r2SCAN gives SnCdO3 (No. 155) (+3% biaxial strain in the (0001) plane, other dimensions held) an energy relative to the unstrained cell of 27.50 meV/atom and a mean in-plane stress, positive in tension of 10.61 GPa.
PET-OMat-S (machine-learned potential) predicts that Ti6HfN7 (No. 139) (-1% biaxial strain in the (001) plane) has an energy relative to the unstrained cell of 3.841 meV/atom and a mean in-plane stress, positive in tension of -6.316 GPa.